DFT results

At the harmonic transition-state theory on RPBE//rev-vdW-DF2 level, the reaction Ir(acac)* → Ir(CH3C(O)CC(CH3)O)* + H* on Ir(111) (acac: acetylacetonate) shows a log10 of the forward rate constant in s⁻¹ at 200 °C of 3.0, a log10 of the forward rate constant in s⁻¹ at 300 °C of 4.8, a log10 of the forward rate constant in s⁻¹ at 400 °C of 6.1 and a log₁₀(k_−1/s⁻¹), reverse step, per site with θ = 1 for each reacting adsorbate, T = 300 °C of 4.7.

At the harmonic transition-state theory on optB88-vdW//rev-vdW-DF2 level, the transfer of one H atom from adsorbed C$_{6}$H$_{6}$ to the Mo(110) surface to leave adsorbed cyclo[CCHCHCHCHCH] (remark: the same calculation in rev-vdW-DF2 missed its lab check on barriers) shows a log10 of the forward rate constant in s⁻¹ at 200 °C of 5.2, a log10 of the forward rate constant in s⁻¹ at 300 °C of 6.7, a log10 of the forward rate constant in s⁻¹ at 400 °C of 7.7, a log₁₀(k_−1/s⁻¹), reverse step, per site with θ = 1 for each reacting adsorbate, T = 300 °C of 7.8 and a base-10 logarithm of the reactive sticking coefficient at 300 °C of 0.0.

According to harmonic transition-state theory on optB88-vdW//rev-vdW-DF2, the reaction Ru(tmm)(CO)* → Ru(tmm)* + CO* on Ru(0001) (tmm: trimethylenemethane) (remark: the same calculation in rev-vdW-DF2 missed its lab check on barriers) has a log10 of the forward rate constant in s⁻¹ at 200 °C of 8.3, a log10 of the forward rate constant in s⁻¹ at 300 °C of 9.1, a log10 of the forward rate constant in s⁻¹ at 400 °C of 9.7 and a log₁₀(k_−1/s⁻¹), reverse step, per site with θ = 1 for each reacting adsorbate, T = 300 °C of 10.6.

At the harmonic transition-state theory on RPBE//rev-vdW-DF2 level, RhF$_{2}$* + H* → RhF* + HF* on RhAl(110) (Al/Rh termination) (remark: only an estimate, as no saddle converged; further bonds break past the saddle) shows a base-10 logarithm of the per-site forward rate constant in s⁻¹ at 200 °C and unit coverages of -0.4, a base-10 logarithm of the per-site forward rate constant in s⁻¹ at 300 °C and unit coverages of 2.2, a base-10 logarithm of the per-site forward rate constant in s⁻¹ at 400 °C and unit coverages of 4.0 and a log₁₀(k_−1/s⁻¹), reverse step, per site with θ = 1 for each reacting adsorbate, T = 300 °C of 7.7.

At the harmonic transition-state theory on r2SCAN+rVV10//rev-vdW-DF2 level, the reaction RhCp(CO)2* → Rh(CO)2* + (Cp)* on Rh(111) precovered with 12.7 H per nm² (surface cell area 1.57 nm²) (remark: the same calculation in rev-vdW-DF2 missed its lab check on clean surfaces' barriers; DFT didn't follow the whole path; the slab's lower magnetic state isn't used; may be too fast, as any rise to the separated fragments isn't counted) shows a log10 of the forward rate constant in s⁻¹ at 200 °C of 6.3, a log10 of the forward rate constant in s⁻¹ at 300 °C of 7.4, a log10 of the forward rate constant in s⁻¹ at 400 °C of 8.3 and a log10 of the reactive sticking probability at 300 °C, assuming no blocking by the layer of 0.0.

According to harmonic transition-state theory on rev-vdW-DF2, SiHI$_{3}$* dissociation into SiI$_{3}$* and H* on the Si-terminated C49-TiSi$_{2}$(021) surface (a < c < b) (remark: this method missed its lab check on barriers) has a log10 of the forward rate constant in s⁻¹ at 200 °C of 11.9, a log10 of the forward rate constant in s⁻¹ at 300 °C of 12.0, a log10 of the forward rate constant in s⁻¹ at 400 °C of 12.1 and a base-10 logarithm of the reactive sticking coefficient at 300 °C of -0.2.

According to harmonic transition-state theory on r2SCAN+rVV10//rev-vdW-DF2, the reaction CH2OH* → CH2* + OH* on Al/Ir-terminated IrAl(110) (remark: the same calculation in rev-vdW-DF2 missed its lab check on barriers) has a log10 of the forward rate constant in s⁻¹ at 200 °C of 8.9, a log10 of the forward rate constant in s⁻¹ at 300 °C of 9.7, a log10 of the forward rate constant in s⁻¹ at 400 °C of 10.2 and a log₁₀(k_−1/s⁻¹), reverse step, per site with θ = 1 for each reacting adsorbate, T = 300 °C of 5.3.

According to harmonic transition-state theory on r2SCAN+rVV10//rev-vdW-DF2, the reaction CHCHCH* → C2H2* + CH* on Si-terminated IrSi(011) (axes b < a < c) (remark: the same calculation in rev-vdW-DF2 missed its lab check on barriers) has a log10 of the forward rate constant in s⁻¹ at 200 °C of -6.9, a log10 of the forward rate constant in s⁻¹ at 300 °C of -3.5, a log10 of the forward rate constant in s⁻¹ at 400 °C of -1.0 and a log₁₀(k_−1/s⁻¹), reverse step, per site with θ = 1 for each reacting adsorbate, T = 300 °C of 6.8.